Computed values

Ca2La2Ru (space group No. 123) | r2SCAN | average QTAIM atomic volume of Ca: 28.3 Å³ | average QTAIM atomic volume of La: 38.5 Å³ | average QTAIM atomic volume of Ru: 44.7 Å³